DFT results

crystal; symmetry; case; method; surface energy [J/m²]
InN (211) surface; Pnnm, orthorhombic; -; r²SCAN; 1.57
Ba2YCu4O8; Cmmm; (151) surface; r²SCAN; 0.96